Cs2SeBr6 in Fm-3m
functional: PBEsol
computed E_gap: 1.7 eV

CdZnTe2 in R3m, -2% biaxial strain in the (0001) plane
functional: LDA
computed E_gap: 0.8 eV

HfSn2N4 in P2_1/m, #11, at 5 gigapascals
functional: GLLB-SC
computed E_gap: 2.4 eV

D03 Fe3Ga in Fm-3m, spins alternating (110) planes
functional: PBEsol
volumetric mass density: 8.835 g/cc
mean nearest-neighbour (NN) spacing: 2.422 Å